Calculated properties

InGa₂N₃ (space group I4̄m2, No. 119) (-1% uniaxial strain parallel to [001]) was studied in GW (G₀W₀@PBE), where its computed band-gap energy equals 1.5 eV.